At the PBEsol level, MgZnGa4O8 in F-43m shows a hole conductivity effective mass (directional harmonic mean) of 2.391 m_e, a Voigt–Reuss–Hill shear modulus of 79.43 GPa, a polycrystalline Young's modulus (Hill) of 207.9 GPa, an ω_max(Γ) of the simulation cell of 681.4 cm⁻¹, a ΔH_mix relative to ZnGa2O4 (Fd-3m) and MgGa2O4 (Fd-3m) of -1.675 meV per atom and a Hill-averaged Poisson ratio of 0.309.
According to PBE, CdMnSeTe in R3m (remark: not the ground state) has a hole conductivity effective mass (directional harmonic mean) of 0.165 m_e and a largest atomic spin magnetic moment of 4.801 μB.
According to rSCAN, YCl3 in C2/m has a hole conductivity effective mass (directional harmonic mean) of 1.485 m_e.
At the optB86b-vdW level, ordered W0.5Mo0.5O3 in Pm (remark: doubtful) shows a hole conductivity effective mass (directional harmonic mean) of 1.771 m_e.